Calculated properties

Within r²SCAN, a 2D sheet of Ta2AgS4 is found to have a work function of 5.8 eV.